Computed values

[PBEsol] NaBa2O6Br (space group Fm-3m) (remark: doubtful): mean clamped-ion dielectric constant = 4.060, zero-frequency electronic refractive index (directional average) = 2.015
[PBEsol+U] rhombohedral BaTiO3 (space group R3m): mean clamped-ion dielectric constant = 5.552, zero-frequency electronic refractive index (directional average) = 2.356, double refraction (n_e − n_o) = -0.103; vs experiment: BaTiO3 (P4mm): electronic permittivity = 5.8 (from n squared), size of the birefringence = 0.064 (single crystal, at 600 nm); BaTiO3 (perovskite, P4mm): refractive index = 2.4